Calculated properties

When the reaction GaCl3(g) → GaCl2* + Cl* (dissociative adsorption; GaCl2 goes to the Ga atom and Cl to the As atom) at two top atoms that face each other across a trough (bare Ga and bare As) on unpassivated clean GaAs(110) surface (A = 1.35 nm² per surface cell) is calculated with r²SCAN+rVV10, the net charge of the reacting As atom from Bader analysis of the transition state is -0.37 e and the net charge of the reacting Cl atom from Bader analysis of the transition state is -0.50 e.